First-principles data

Crystal  Space group  System  Functional  Remark  Result
Fe (iron)  Im3̄m  cleavage through a sheet of Cu on Fe sites in the (110) plane, Γ_Cu = 4.55 nm⁻² (1 per 4 primitive 2D cells), cell charge q = 0, cleaved between atomic planes spaced by 1.97 Å  RPBE on rescaled PBEsol geometries  not checked against measurements  change in rigid work of separation per Cu atom relative to the pure crystal -0.67 eV; peak tensile stress in unrelaxed cleavage, approximated by the stress at PBEsol's peak-stress opening 26.7 GPa; relative change in cohesive strength vs. the pure crystal (estimated at the separation where the PBEsol traction peaks) -11.4 %
the asymmetric 26.5° grain boundary (7 -12 4)/(-13 -6 2) (Σ19) in bcc Mo  -  -  DFT-PBEsol  not checked against measurements  excess energy of the grain boundary per unit area 1.51 J/m2
the reaction NbHCp2* → NbH(Cp)* + (Cp)* on Si-terminated NbSi2(10-12)  -  -  r2SCAN+rVV10//rev-vdW-DF2  this method puts whole depositions too far uphill  ΔE_r (each adsorbed species calculated separately) -1.27 eV
amorphous In-Ga-Zn-O (In:Ga:Zn = 2:2:1)  -  O atom (bonded to 1 In, 1 Ga and 1 Zn; 2.49 Å from the defect) at interstitial H (charge -1; as a hydroxyl; nearest metals Zn at 2.5 Å, Ga at 2.5 Å, In at 2.8 Å, Zn at 2.8 Å and In at 3.0 Å)  DFT (r2SCAN)  such values missed their lab check; a learned potential made the glass; metals trap two of the electrons, and in HSE06 such forms are almost never as stable as charge +1  C_Q(¹⁷O) 5.00 MHz; EFG asymmetry parameter η 0.17
freestanding ZrO₂ membrane with (011) faces and 8 cation layers, derived from the polar oIII polymorph (Pca2_1)  -  polarization along c, HCl adsorbed on both sides, 3 per side per 38 Å² surface cell  r2SCAN+rVV10  not checked against measurements; it may have no barrier to the lower form; only metastable  mean cation–anion bond length in cation layer 1 (numbered from the positively polarized face) 2.206 Å; mean cation–anion bond length in cation layer 2 (numbered from the positively polarized face) 2.148 Å; mean cation–anion bond length in cation layer 3 (numbered from the positively polarized face) 2.131 Å; mean cation–anion bond length in cation layer 4 (numbered from the positively polarized face) 2.132 Å; mean cation–anion bond length in cation layer 5 (numbered from the positively polarized face) 2.142 Å; mean cation–anion bond length in cation layer 6 (numbered from the positively polarized face) 2.166 Å
the gas-phase dissociative ionization e⁻ + SbOBr → SbBr⁺ + O + 2 e⁻  -  -  B2GP-PLYP-D3(BJ)//ωB97X-D3(BJ)  not checked against measurements  thermochemical reaction threshold ΔE(0 K) 12.65 eV
Mo(NH₂)⁻ + NH₂ channel of dissociative attachment to Mo(NH₂)₂ in the gas phase  -  -  B2GP-PLYP-D3(BJ)//ωB97X-D3(BJ)  not checked against measurements  thermochemical reaction threshold ΔE(0 K) 3.15 eV
intermediate in the aqueous oxidation of the Si-Si bond of Si(SiH3)2(OH)-SiH3 (a cluster model of silicon) by HO2⁻  -  2 further explicit waters, etchant at 1 mol/L, multistep oxidation; at this point: adduct  B3LYP-D4/C-PCM  -  Si-Si bond distance (bond to the leaving group) 2.482 Å
Co(PF₃) adsorbed on the (111) facet of CoSi₂ with Si as the terminating layer  -  -  r2SCAN+rVV10//rev-vdW-DF2  the same calculation in rev-vdW-DF2 missed its lab check  formation energy ΔE_f with respect to solid cobalt and gaseous HF, PH₃ and H₂ -3.55 eV
elementary step WCl₆* + SiCl₃* → WCl₅* + SiCl₄* on Si-terminated tetragonal WSi₂(112)  -  -  harmonic transition-state theory on optB88-vdW//rev-vdW-DF2  the same calculation in rev-vdW-DF2 missed its lab check on barriers; a lower path, on which other bonds change too, may exist; a much lower path may exist; DFT didn't follow the whole path; further bonds break past the saddle  log10 of the forward rate constant in site⁻¹ s⁻¹ at 200 °C and unit coverages -12.3; log10 of the forward rate constant in site⁻¹ s⁻¹ at 300 °C and unit coverages -8.1; log10 of the forward rate constant in site⁻¹ s⁻¹ at 400 °C and unit coverages -5.1; log10 k_b (s⁻¹ per site, unit coverages) at 300 °C -7.0
isolated neutral Cu–I diatomic system  -  head-on impact, CM-frame energies, lowest electronic state obtained  scalar-relativistic Hartree-Fock  not checked against measurements  turning-point distance for a collision energy of 1 eV 1.899 Å; turning-point distance for a collision energy of 3 eV 1.793 Å; turning-point distance for a collision energy of 10 eV 1.597 Å; turning-point distance for a collision energy of 30 eV 1.365 Å; turning-point distance for a collision energy of 100 eV 1.101 Å; turning-point distance for a collision energy of 300 eV 0.877 Å
(112̄0)-plane 180° domain wall of wz-CdSe  -  armchair IDB, -3% biaxial strain in the c-plane  DFT (r2SCAN)  not checked against measurements  domain-wall energy 139 mJ/m²; domain-wall migration barrier per unit area 117.7 mJ/m²; ΔP between the adjacent domains 106.9 μC cm⁻²
CCHCHCHC + O → CCHCHCC + OH reaction with all species adsorbed on Ir(211)  -  -  r2SCAN+rVV10//rev-vdW-DF2  the same calculation in rev-vdW-DF2 missed its lab check  activation energy relative to the separately adsorbed reactants 1.94 eV
Be₁₂Mo  I4/mmm  crystal structure from r2SCAN  DFT (r2SCAN)  -  ballistic-limit conductance per cross-sectional area, current crossing the (001) plane 0.428 ×10¹⁵ S/m²; ballistic-limit conductance per cross-sectional area, current crossing the (100) plane 0.302 ×10¹⁵ S/m²; ballistic-limit conductance per cross-sectional area, current crossing the (110) plane 0.315 ×10¹⁵ S/m²; ballistic-limit conductance per cross-sectional area, current crossing the (101) plane 0.401 ×10¹⁵ S/m²; ballistic-limit conductance per cross-sectional area, current crossing the (111) plane 0.385 ×10¹⁵ S/m²
hydrogenated amorphous silicon carbide (SiC:H) with 42% H (modelled as Si40C44H60)  -  one N2 molecule, at one cell's bottleneck, centred 1.63 Å from the nearest atom of the undisturbed glass, closest contact N to H 2.06 Å  PBE0-D3(BJ) on r2SCAN+rVV10 geometries  not checked against measurements; the glass is a bond-switching model; the top is approximate, as no saddle converged  activation energy for permeation, from the gas phase to the top of the easiest path through the glass 1.10 eV; E_TS − E_min for diffusion (TS: highest point of the easiest path through the glass, min: lowest-energy site) 1.09 eV
N adatom on fcc Rh(110), one per surface cell  -  slab cell with in-plane area A = 123 Å^2  DFT (r2SCAN)  -  mean Rh–N bond distance across the interface between added atoms and substrate 1.79 Å